DFT results

Q: What does harmonic transition-state theory on RPBE//rev-vdW-DF2 give for Ru(CH2CHCHCH2)(CO)3(a) → Ru(CH2CHCHCH2)(CO)2(a) + CO(a) on hydrogen-precovered ruthenium (0001) at 10.1 H nm⁻² (supercell area of 1.59 nm²) (remark: the search may have missed a lower arrangement of the layer; may be too fast, as any rise to the separated fragments isn't counted)?
A: The log10 of the reactive sticking coefficient at 300 °C, neglecting site blocking by the layer is -2.0.

Q: What does harmonic transition-state theory on RPBE//rev-vdW-DF2 give for the reaction (CH3)2NNH2* → N(CH3)2* + NH2* on Rh(111) precovered with 1.9 (MeCp) per nm² (supercell area of 1.57 nm²) (remark: any barrier to entering the layer is left out; may be too fast, as any rise to the separated fragments isn't counted)?
A: The log10 of the reactive sticking coefficient at 300 °C, neglecting site blocking by the layer is -11.1.

Q: What does harmonic transition-state theory on optB88-vdW//rev-vdW-DF2 give for the reaction Mo(CH2CHCH2)Cp(CO)2* → Mo(CH2CHCH2)(CO)2* + (Cp)* on Mo(321) precovered with 10.8 O per nm² (supercell area of 1.67 nm²) (remark: the same calculation in rev-vdW-DF2 missed its lab check on clean surfaces' barriers; the barrier may be far too high, as the path may not begin at the reactant's lowest pose; the layer rearranges into a higher form than its reference, and a lower one may exist; the path may rise further; any barrier to entering the layer is left out; only an estimate, as no saddle converged; may be too fast, as any rise to the separated fragments isn't counted)?
A: The log10 of the reactive sticking coefficient at 300 °C, neglecting site blocking by the layer is -11.9.

Task: estimate the harmonic transition-state theory on optB88-vdW//rev-vdW-DF2 result for Ir(CH2CHCH2)(CO)3* dissociation to Ir(CH2CHCH)(CO)3* + H* on CH2CHCH2/Ir(111) with 3.1 CH2CHCH2 species/nm² (supercell area of 1.61 nm²) (remark: the same calculation in rev-vdW-DF2 missed its lab check on clean surfaces' barriers; the barrier may be far too high, as the path may not begin at the reactant's lowest pose; may be too fast, as any rise to the separated fragments isn't counted).
Answer: log10 of the reactive sticking coefficient at 300 °C, neglecting site blocking by the layer 0.0